DFT results

r²SCAN gives Ta3Nb in P4/mmm an electronic density of states near the Fermi level (within about 0.4 eV) of 1.279 states/eV per atom.
r²SCAN gives a neutral vacant silver site (Va_Ag) (site 2 of 5) in Ag12InSn3 in P4/mmm (32-atom simulation cell, with respect to the elemental phases) (remark: doubtful) a formation energy E_f of 0.5 eV.
GGA-PBEsol gives LaYNiCu in Amm2 a ΔEf of -0.3 eV/atom.
GGA-PBEsol predicts that chlorine on the nitrogen site (Cl_N) in w-BN (with 4.17% chlorine) (remark: doubtful: the cell's symmetry or starting geometry may have kept it from a lower structure) has a computed largest spacing between adjacent energy levels near the Fermi level of 3.920 eV and a computed ε(lowest unoccupied) − ε(highest occupied) of 0.000 eV. As measured, undoped BN (phase not stated) has a band gap of 6.4 eV (300 K, indirect).
MACE-MPA-0 (machine-learned potential) predicts that BaAgZn2 in R-3m has a mean atomic volume of 27 Å³/atom.
GGA-PBEsol predicts that arsenic on the tellurium site (As_Te) (next to 4 Pb and 2 Sn) in PbSnSTe in P-1 (substituted fraction x = 1/8) (remark: doubtful) has an energy of substitution of 0.8 eV.
HSE predicts that CaF2-type UN2 has a computed largest spacing between adjacent energy levels near the Fermi level of 1.479 eV and a computed ε(lowest unoccupied) − ε(highest occupied) of 1.479 eV.
HSE gives RbKAgP in Amm2 a computed largest spacing between adjacent energy levels near the Fermi level of 1.773 eV and a computed ε(lowest unoccupied) − ε(highest occupied) of 1.773 eV.
r²SCAN predicts that a neutral vacant germanium site (Va_Ge) (site 6 of 7) in SnGe7SeTe7 in P1 (32-atom simulation cell, with respect to the elemental phases) (remark: doubtful: it includes the strain energy of another functional's geometry) has a formation energy E_f of 0.1 eV.
HSE predicts that Nb substituting for Ag (site 1 of 2) in Ag3PS4 in Pmn21 (1 in 12) has an energy of substitution of 0.8 eV.
r²SCAN gives a neutral vacant magnesium site (Va_Mg) in MgYAgCu in F-43m (32-atom supercell) an average nearest-neighbor outward relaxation at the defect site of 0.102 Å and a largest atomic shift in the host crystal of 0.129 Å.
LDA gives a neutral indium antisite on the nickel site (In_Ni) in Ni3AuIn2 in P-6m2 (36-atom supercell) an electronic density of states near the Fermi level (within about 0.4 eV) of 0.595 states/eV per atom.